Computed values

formula  case  method  remark  mean length of the O-Ti bonds to the surface [Å]  mean Bader charge of a molecule's largest adsorbed fragment [e]  change in the cell's dipole moment from the uninhibited surface (positive if its positive end points outward) [e Å]
bare TiN(100) slab  inhibitor layer of phenylphosphonic acid (bound by PhPO3H2 → PC6H6O3* + ½ H2), supercell area 1.78 nm², surface density 0.6 molecules per nm²  r2SCAN+rVV10  its electronic state is in doubt  2.10  -0.82  -0.03